Simulation summary

formula, symmetry, system, functional, remark, result
BaPdSb2, "P2_1/m, #11", "neutral Ba vacancy defect (VBa), cell size N_atoms = 32", optB88-vdW, -, electronic density of states near the Fermi level (within about 0.4 eV) 0.442 states/eV per atom
Cs2Po5, "C2/m, #12", -, GGA-PBEsol, -, volume per atom 44.0 Å³/atom
NbW3S7Se, "Cm, #8", "neutral S self-interstitial (S_{i}), vs. pure elements, 24 atoms/cell", DFT-LDA, doubtful: it includes the strain energy of another functional's geometry, defect formation enthalpy ΔHf 1.76 eV
Cu2Ti3CrS8, R-3m, "Sb substituting for S (next to 1 Cu and 3 Ti), 1 in 16", GGA-PBEsol, not the ground state, electronic density of states near the Fermi level (within about 0.4 eV) 0.413 states/eV per atom; maximum atom-resolved spin moment 2.635 Bohr magnetons
In4S5Br, -, "atomically thin sheet, intermediate pair", GGA-PBEsol, -, theoretical widest gap in the density of states around EF 1.424 eV; theoretical HOMO-LUMO gap 0.000 eV
FrK2NbO4(100) surface, "I-42m, #121", 9.7 Å thick, r²SCAN, -, IP 5.59 eV
Rb2AgCrCl6, Fm-3m, "neutral Ag vacancy, 40-atom cell, from the pure elements", GGA-PBEsol, -, defect formation enthalpy ΔHf 0.41 eV
delafossite silver indium oxide, -, "Bi atom occupying an Ag lattice site (BiAg), 1 of 7 replaced", DFT-LDA, "doubtful: the moment doesn't fit the electron count, so bands are partly filled on this k-mesh", total spin moment per cell 1.451 Bohr magnetons; maximum atom-resolved spin moment 0.803 Bohr magnetons